Computed values

Hf(NH₂)I₄* → HfI₄* + NH₂* on Hf/N-terminated HfN(100) by rev-vdW-DF2 → length of the breaking Hf-N bond in the transition state 2.95 Å, imaginary frequency of the transition state (magnitude, rigid slab) 177 cm-1, net Bader charge on the adsorbate in the activated complex -1.29 e, ZPE correction to Ea,fwd -0.01 eV